Computed values

[r²SCAN] Ca4Sr2TeSe5 [C2]: low-frequency dielectric constant = 11.6
[r²SCAN] GaAcCaO4 [I4mm], on the lattice of SrAcGaO4: low-frequency dielectric constant = 54.2
[PBEsol+D4] Na6OTe2 [P-3m1]: low-frequency dielectric constant = 11.9
[GGA-PBEsol] alpha-Bi2O3 [P21/c], -0.8% biaxial strain in the (001) plane: low-frequency dielectric constant = 34.0; vs experiment: unstrained Bi2O3 (P21/c): static permittivity = 18.2 (298 K, at 2 MHz)
[GGA-PBEsol] α-B [R-3m], +2.4% biaxial strain in the (0001) plane, other dimensions held: low-frequency dielectric constant = 9.6; vs experiment: unstrained B (phase not stated): static permittivity = 12 (at radio frequencies, approximate)
[GGA-PBEsol] Cu2BaGeS4 [P3121], at 3 GPa (remark: doubtful): low-frequency dielectric constant = 11.2
[GGA-PBEsol] Rb6H4IBr [C2/m]: low-frequency dielectric constant = 7.9
[GGA-PBEsol] LiHIBr [Cm]: low-frequency dielectric constant = 6.4